Simulation summary

Q: What does r²SCAN+U give for tetragonal MnGaMoO6 [P4_2nm]?
A: The compression modulus is 234 GPa.

Q: What does r²SCAN+rVV10 give for trigonal Y3As2Te [P-3m1]?
A: The compression modulus is 78 GPa.

Q: What does r²SCAN give for cubic dysprosium monophosphide [Fm-3m]?
A: The compression modulus is 92 GPa.

Task: estimate the r²SCAN+U result for CaMn2(P2O7)2 [P1].
Answer: compression modulus 49 GPa

Task: estimate the r²SCAN result for monoclinic Ba8MgAu4 [C2/m].
Answer: compression modulus 17 GPa

Q: What does r²SCAN+rVV10 give for alpha-ZrI2 [P21/m]?
A: The compression modulus is 27 GPa.

Task: estimate the r²SCAN+rVV10 result for TlTmTe2 [R-3m].
Answer: compression modulus 38 GPa

Q: What does r²SCAN give for Ni2SnP [Pnma]?
A: The compression modulus is 140 GPa.

Task: estimate the r²SCAN result for HfNiPt2 [P4/mmm].
Answer: compression modulus 233 GPa

Q: What does r²SCAN give for hexagonal Y3Mg3PtZn2 [P-62m]?
A: The compression modulus is 66 GPa.

Task: estimate the r²SCAN result for rhombohedral La5Y3S8 [R-3m].
Answer: compression modulus 89 GPa

Q: What does r²SCAN give for SrIrGeSi2 [I4mm]?
A: The compression modulus is 107 GPa.

Q: What does r²SCAN+U give for SrNiIrO6 [P312]?
A: The compression modulus is 112 GPa.

Q: What does r²SCAN give for LaMgPt2Si2 [P-3m1]?
A: The compression modulus is 126 GPa.

Q: What does r²SCAN give for monoclinic LaYMo2Si2C [Cm]?
A: The compression modulus is 132 GPa.

Task: estimate the r²SCAN result for tetragonal CaRuRhC2 [I-4m2].
Answer: compression modulus 126 GPa

Q: What does r²SCAN+rVV10 give for CuAu-ordered InGaSb2?
A: The compression modulus is 50 GPa.

Task: estimate the r²SCAN+rVV10 result for tetragonal CuIn2PSe2 [I-4m2].
Answer: compression modulus 66 GPa

Q: What does r²SCAN give for orthorhombic magnesium orthogermanate [Fddd]?
A: The compression modulus is 121 GPa.
In experiments on Mg2GeO4 (olivine, Pnma), the bulk modulus is 122.6 GPa (298 K).

Task: estimate the r²SCAN result for tetragonal YMnPd6 [P4/mmm].
Answer: compression modulus 146 GPa

Q: What does r²SCAN give for Hf2ZnAl3 [P63/mmc]?
A: The compression modulus is 127 GPa.

Task: estimate the r²SCAN result for Ca3Au4Al2 [C2/m].
Answer: compression modulus 67 GPa

Q: What does r²SCAN give for ScAl2CON [R-3m]?
A: The compression modulus is 192 GPa.

Q: What does r²SCAN give for inverse spinel magnesium gallium oxide [Imma]?
A: The compression modulus is 197 GPa.
In experiments on MgGa2O4 (spinel, Fd-3m), the bulk modulus is 192 GPa (single crystal, 298 K, derived from measured elastic stiffnesses).